crystal, symmetry, system, theory, remark, result
Ti2GeSi3, C2221, "As substituting for Ge, 1 in 4", GGA-PBE, -, average DOS within approximately ±0.4 eV of the Fermi level 0.325 states/eV per atom
Hf2GaSb3, P-4m2, "point defect W_Hf, 12.5% W-doped", GGA-PBE, -, average DOS within approximately ±0.4 eV of the Fermi level 0.366 states/eV per atom
TiNbN2, I4_1/amd, -, AM05, -, average DOS within approximately ±0.4 eV of the Fermi level 0.446 states/eV per atom
Nb2VCN2, I4/mmm, -, LDA (VWN), -, average DOS within approximately ±0.4 eV of the Fermi level 0.556 states/eV per atom
Zn5In, R32, -, GGA-PBE, doubtful, average DOS within approximately ±0.4 eV of the Fermi level 0.253 states/eV per atom
PdCoO2 delafossite, -, "point defect Fe_Co, sublattice concentration 1/7", GGA-PBE, -, average DOS within approximately ±0.4 eV of the Fermi level 0.423 states/eV per atom; spin polarization near the Fermi level -22.88 %; net μ_spin per cell 0.832 μ_B; max. atomic spin moment ms 0.962 μ_B
TaNbVN3, P-6, "point defect S_N, 5.56% S-doped", GGA-PBEsol, -, average DOS within approximately ±0.4 eV of the Fermi level 0.280 states/eV per atom
Ti2ZrSSe5, P3m1, "Bi substituting for Se (site 3 of 5), 20% Bi", LDA, -, average DOS within approximately ±0.4 eV of the Fermi level 0.387 states/eV per atom
NbWGeSi3, Pm, "neutral point defect Ge_Si (next to 4 Ge, 3 Nb, 1 Si and 2 W), simulation box of 24 atoms", r²SCAN+SOC, -, average DOS within approximately ±0.4 eV of the Fermi level 0.247 states/eV per atom
Hf5Zr2N7, R-3m, -, optB86b-vdW, -, average DOS within approximately ±0.4 eV of the Fermi level 0.320 states/eV per atom
Nb2W2Se7Te, Cm, -, r²SCAN+rVV10, doubtful, average DOS within approximately ±0.4 eV of the Fermi level 0.430 states/eV per atom
Hf4CN3, R-3m, -, SCAN, -, average DOS within approximately ±0.4 eV of the Fermi level 0.231 states/eV per atom
ordered W0.5Mo0.5Pt, Pmm2, -, r²SCAN, -, average DOS within approximately ±0.4 eV of the Fermi level 0.591 states/eV per atom
TaNb3AsP3, Pmm2, -, GGA-PBE, -, average DOS within approximately ±0.4 eV of the Fermi level 0.244 states/eV per atom
Pt2GeSi, Pm, "Al substituting for Si (next to 2 Ge and 6 Pt), 25% Al", GGA-PBEsol, -, average DOS within approximately ±0.4 eV of the Fermi level 0.246 states/eV per atom
ZrTaSe2Te2, P2/m, -, r²SCAN, -, average DOS within approximately ±0.4 eV of the Fermi level 0.447 states/eV per atom
VPtSi, F-43m, "neutral Si vacancy, 24-atom cell", GGA-PBEsol, -, average DOS within approximately ±0.4 eV of the Fermi level 0.883 states/eV per atom; spin polarization near the Fermi level 37.83 %; net μ_spin per cell 3.368 μ_B; max. atomic spin moment ms 1.162 μ_B
Hf2TiC3, P-3m1, "neutral point defect v_Ti, simulation box of 24 atoms", GGA-PBE, -, average DOS within approximately ±0.4 eV of the Fermi level 0.287 states/eV per atom
Nb6CdIn, Pm-3, -, TPSS, -, average DOS within approximately ±0.4 eV of the Fermi level 1.349 states/eV per atom
TaSnS3Se, Pm, -, vdW-DF-C09, -, average DOS within approximately ±0.4 eV of the Fermi level 0.314 states/eV per atom
ordered Sn0.125Ge0.75Si0.125, P3m1, "neutral point defect Ge_i, simulation box of 32 atoms", GGA-PBEsol, -, average DOS within approximately ±0.4 eV of the Fermi level 0.179 states/eV per atom
monteponite (CdO), -, "neutral point defect v_Cd, simulation box of 32 atoms", LDA, "doubtful: the average over energy may be far from the value at the Fermi level itself, and can even change the other way", average DOS within approximately ±0.4 eV of the Fermi level 0.321 states/eV per atom
ordered Ta0.25Nb0.75, Fm-3m, -, r²SCAN, -, average DOS within approximately ±0.4 eV of the Fermi level 1.338 states/eV per atom; ΔE_mix vs. Im-3m Nb and Im-3m Ta 4.797 meV/atom
Fe3CoPd4Ni4, Pmm2, "Mn substituting for Fe (next to 4 Co, 4 Ni and 4 Pd), 16.7% Mn", LDA, -, average DOS within approximately ±0.4 eV of the Fermi level 1.016 states/eV per atom; spin polarization near the Fermi level -43.43 %; net μ_spin per cell 28.52 μ_B; max. atomic spin moment ms 3.034 μ_B